1. tetragonal KAcSbH (P4/nmm), (0 0 1) slab: r²SCAN+rVV10 vacuum work function 2.82 eV
2. CsGdO2 (P63/mmc): r2SCAN calculated E_g 3.23 eV
3. hexagonal magnesium aluminum carbide MgAl3C3 (P6_3/mmc): r2SCAN cell volume per atom 11.5 Å³ per atom
4. antiperovskite Sc3PbB, (1 1 0) slab: r²SCAN+rVV10 vacuum work function 2.58 eV